First-principles data

Formula, Space group, Case, Theory, Mean outward relaxation of the nearest neighbours around the defect [angstrom], Maximum displacement of a host atom from its unrelaxed position [angstrom]
Cs₂PdCl₄, P4/mmm, "neutral vacancy on the palladium sublattice, simulation box of 28 atoms", PBE, 0.443, 0.443
Al₃AsSb₂, Cm, "neutral aluminum-on-antimony antisite defect, -1% biaxial strain in the (001) plane, 30-atom supercell", PBE, -0.085, 0.204
HfTaTe4, P-3m1, "neutral Hf vacancy, 24-atom cell", r2SCAN+D3(BJ), -0.048, 0.052
HfZrGe₂O₈, I-4, "neutral vacancy on the germanium sublattice (site 2 of 2), simulation box of 24 atoms", PBE, 0.244, 0.250
YRu2Si2, I4/mmm, "neutral Y-on-Ru antisite, 25-atom cell", r2SCAN, 0.276, 0.278
HfZrSn₄S₈Se₄, P1, "neutral vacancy on the selenium sublattice (site 2 of 4), simulation box of 36 atoms", r2SCAN+D3(BJ), 0.064, 0.132
TaNb₂MoAl₁₂, Pmmm, "neutral vacancy on the aluminum sublattice (site 6 of 6), simulation box of 32 atoms", r2SCAN, -0.057, 0.133
Mg₂TiSiO₆, R3, "neutral magnesium-on-titanium antisite defect, simulation box of 40 atoms", PBEsol, 0.083, 0.108
Sn₂S₂SeTe, P3m1, "neutral vacancy on the selenium sublattice, simulation box of 24 atoms", PBE+D3(BJ), 0.002, 0.575
β-Ge₃N₄, -, "neutral vacancy on the germanium sublattice, simulation box of 28 atoms", PBEsol, 0.021, 0.237
Hf₃InN₄, Pm-3m, "neutral vacancy on the nitrogen sublattice (next to 6 Hf), simulation box of 32 atoms", PBE, 0.010, 0.025
Hf₃Ti₂Ga₃, P6₃/mcm, "neutral titanium-on-gallium antisite defect, simulation box of 32 atoms", LDA, -0.016, 0.099
GeAs, I4mm, "neutral As vacancy, 32-atom cell", PBE, -0.094, 0.608
In₃GaAs₂Sb₂, R3m, "neutral arsenic-on-indium antisite defect (next to 3 As and 1 Sb), simulation box of 32 atoms", PBE, -0.041, 0.111
MgZnW2O8, P2, "neutral W vacancy (site 2 of 2), 24-atom cell", PBE, 0.204, 0.364
YPtSb, F-43m, "neutral Pt vacancy, 24-atom cell", PBEsol, -0.066, 0.170
Ta₂NbSi₆, C222, "neutral silicon-on-tantalum antisite defect, simulation box of 36 atoms", r2SCAN, 0.002, 0.265
HfZr₂N₃, P2/m, "neutral vacancy on the hafnium sublattice, simulation box of 24 atoms", PBE, 0.118, 0.132
PtAu, P4/mmm, "neutral Pt vacancy, 32-atom cell", PBEsol, -0.039, 0.068
β-GeTe, -, "neutral vacancy on the germanium sublattice, simulation box of 32 atoms", PBEsol, 0.005, 0.038
HfNbCN, R3m, "neutral vacancy on the niobium sublattice, simulation box of 28 atoms", r2SCAN, 0.080, 0.132
beta-Si₃N₄, -, "neutral vacancy on the silicon sublattice, simulation box of 28 atoms", LDA, 0.129, 0.181
V₆PtSi, Pm-3, "neutral vanadium-on-silicon antisite defect, simulation box of 32 atoms", PBE, 0.016, 0.021
ordered Ge₀.₇Si₀.₃, Cm, "neutral vacancy on the germanium sublattice (site 3 of 4), simulation box of 30 atoms", PBEsol, -0.422, 0.485
ordered Sn₀.₃₇₅Si₀.₁₂₅Ge₀.₅, P3m1, "neutral vacancy on the germanium sublattice (site 2 of 4), simulation box of 32 atoms", PBE, -0.254, 0.279
In₃Ga₃PAs₅, R3, "neutral arsenic-on-gallium antisite defect, simulation box of 24 atoms", PBEsol, 0.113, 0.153
WMoO6, P4mm, "neutral O vacancy (next to 1 W), 32-atom cell", PBE, 0.521, 0.521
cubic Ag₂O, -, "neutral vacancy on the silver sublattice, simulation box of 24 atoms", PBEsol, -0.292, 0.292
Ni₇Ag, Fm-3m, "neutral silver-on-nickel antisite defect (next to 2 Ag and 10 Ni), simulation box of 32 atoms", r2SCAN, 0.070, 0.079
Fe₂Pt₃Co₃, P-4m2, "neutral iron-on-cobalt antisite defect (next to 4 Co, 4 Fe and 4 Pt), simulation box of 32 atoms", PBE, 0.017, 0.046
GaSb, P3m1, "neutral Ga-on-Sb antisite, 36-atom cell", r2SCAN, -0.166, 0.176
Cd₃SSe₂, Cm, "neutral vacancy on the cadmium sublattice (site 6 of 6), simulation box of 36 atoms", r2SCAN, -0.088, 0.197